When the gas-phase dissociation RhMeF2⁺ → RhF2 + CH3⁺ is calculated with ωB97M-V//ωB97X-D3(BJ) (remark: not checked against measurements), the 0 K dissociation energy is 1.45 eV.

We ran ωB97M-V//ωB97X-D3(BJ) on the gas-phase reaction PH2(SiH3)⁻ → PH2⁻ + SiH3 (remark: not checked against measurements; the ion is at best metastable) and found that its 0 K dissociation energy is 1.21 eV.